First-principles data

Task: estimate the HSE06-D3(BJ)//r2SCAN+rVV10 result for the etch step (*Ge)(*GeH)2Ge(CH3) + HCl(g) → (*Ge)(*GeH)GeCl(CH3) + *GeH2 (HCl breaking the Ge-Ge chain bond) on slab of Ge(110) whose top-layer atoms are each capped with one H (supercell cross-section 1.36 nm²) (remark: r2SCAN+rVV10 missed its lab check on barriers; a lower path may exist).
Answer: activation barrier relative to the adsorbed reactants 1.91 eV, energy of the transition state with respect to the infinitely separated reactants 1.74 eV, activation energy of the reverse reaction 0.33 eV and overall energy barrier (largest rise from any state to a later one) 1.91 eV

Task: estimate the B2GP-PLYP-D3(BJ)//ωB97X-D3(BJ) result for the gas-phase dissociative ionization e⁻ + TaO(OH)(OtBu)2 → TaO(OH)(OtBu) + OtBu⁺ (rearranged) + 2 e⁻ (remark: not checked against measurements).
Answer: thermochemical threshold E_th(0 K) 11.15 eV

Task: estimate the PBE0-D3(BJ) on r2SCAN+rVV10 geometries result for the reaction Ge-S + HCl → Ge-Cl + H-S of one molecule with one Ge-S bond in vitreous GeS2 (one bond selected for low E_TS, r = 2.35 Å, CN(attacked Ge) = 2 S, CN(leaving S) = 2 Ge, θ(Ge–S–Ge) = 83°) (remark: a learned potential made the glass).
Answer: calculated electronic gap of the cell at k = 0 before the gas molecule enters 3.29 eV and calculated E_g(Γ) of the cell in the reactant complex 3.26 eV

Q: What does RPBE give for F diffusion along the bcc-Mo Σ13 (431)[-111] symmetrical tilt grain boundary (remark: the same calculation in r2SCAN missed its lab check)?
A: The substitutional F energy relative to the most stable F site there is 0.40 eV and the relative energy of interstitial F, referenced to the most stable F state there is 0.00 eV.

Task: estimate the transition-state theory on RPBE//r2SCAN+rVV10 result for the reaction O-GaEt2* + H2O → O-GaEt(OH)* + C2H6 (co-reactant's ligand exchange; following O-H* + GaEt3 → O-GaEt2* + C2H6; the grafted Ga is bonded to one O and one OH of the surface) on hydroxylated bixbyite In2O3(111), with 3.4 bridging OH per nm² (1.78 nm² cell) (remark: r2SCAN+rVV10 missed its lab check on barriers; a higher saddle may lie on the way; the barrier may be largely the molecule's release from another site).
Answer: log10(rate/s⁻¹) per free site from the gas at 1 Torr, 200 °C -5.5, log10(rate/s⁻¹) per free site from the gas at 1 Torr, 300 °C -4.2, log10(rate/s⁻¹) per free site from the gas at 1 Torr, 400 °C -3.3, common logarithm of the rate constant in s⁻¹ for the adsorbed reactant to cross the barrier at 100 °C -0.6, common logarithm of the rate constant in s⁻¹ for the adsorbed reactant to cross the barrier at 200 °C 2.3 and common logarithm of the rate constant in s⁻¹ for the adsorbed reactant to cross the barrier at 300 °C 4.1

Task: estimate the DFT-r2SCAN result for an O atom (bonded to 3 Ga; 1.63 Å from the defect) at interstitial H (charge -1; as a hydroxyl; nearest metals Ga at 2.4 Å, Ga at 2.6 Å, Ga at 2.6 Å, Ga at 2.7 Å and Ga at 2.8 Å) in amorphous Ga2O3 (remark: not checked against measurements; a learned potential made the glass; metals trap two of the electrons; includes a lasting rearrangement of the glass; without the cell's charged background, about 0.2 eV higher per unit of positive charge; with the core hole its sign may differ).
Answer: O 1s XPS binding energy shift (initial-state approximation) referenced to the mean of all O sites in the defect-free film 0.10 eV and initial-state O 1s core-level binding energy shift relative to the same atom in the defect-free structure 0.22 eV

Q: What does r2SCAN+rVV10 give for the reaction Si-CH3 + HBr → Si-Br + CH4 of one molecule with one Si-CH3 bond in hydrogenated amorphous SiC with 42 atomic percent hydrogen (simulated as Si40C44H60) (attack at Si in 4-fold C coordination, breaking a typical 1.86 Å bond to C, which has 3 H and 1 Si nearest neighbors and bond angles of 107°, 113° and 114° with that bond) (remark: this method missed its lab check on reaction energies; the glass is a bond-switching model)?
A: The reaction Gibbs energy including by-product desorption to the gas phase at 25 °C and 1 bar of each gas is -1.07 eV, the reaction Gibbs energy including by-product desorption to the gas phase at 400 °C and 1 bar of each gas is -1.03 eV and the reaction Gibbs energy including by-product desorption to the gas phase at 900 °C and 1 bar of each gas is -0.95 eV.

Task: estimate the r2SCAN+rVV10 result for wz-AlN with O impurities on 6.25% of anion lattice sites, compensated by vacancies on 2.08% of cation lattice sites ((0001) film at +3% biaxial strain, Al47N45O3 cell, uniform polarization reversal through the layered hexagonal structure) (remark: not checked against measurements).
Answer: ferroelectric switching barrier 194.3 meV per formula unit and ΔE(reversed − initial), same dopant site occupancy 0.0 meV per formula unit